Calculated properties

Q: What does HSE06 hybrid DFT give for a pair made of a vacancy on the Sn sublattice and Sn-site Sb (V_Sn–Sb_Sn) in rutile stannic oxide (charge -2, spin 1/2, about C1 symmetry, nucleus: Sn with 6 O at 1.93 to 2.12 Å, 2.09 Å from the atom with the most spin) (remark: not fully relaxed; the isotropic part lacks core polarization)?
A: The ¹¹⁹Sn isotropic hyperfine parameter is 156 MHz and the anisotropic ¹¹⁹Sn hyperfine coupling constant b (A∥ = a + 2b) is 6.22 MHz.